Simulation summary

The (11-20) surface of NiBiTe [P3m1] (16.0 Å film) was studied in SG4 (remark: doubtful: it includes the strain energy of another functional's geometry), where its specific surface energy equals 0.79 J m⁻².

the Zr₂VN₂(110) surface [#12] (12.3 Å thin film) was studied in r2SCAN+SOC (remark: doubtful: it includes the strain energy of another functional's geometry), where its specific surface energy equals 2.74 J m⁻².

The (100) surface of Ti2NiAl [I4/mmm] (4.1 Å film) was studied in PBEsol, where its specific surface energy equals 1.92 J m⁻².

Within r2SCAN+D4, the BSi₂P(110) surface [#122] (15.8 Å thin film) is found to have a specific surface energy of 2.06 J m⁻².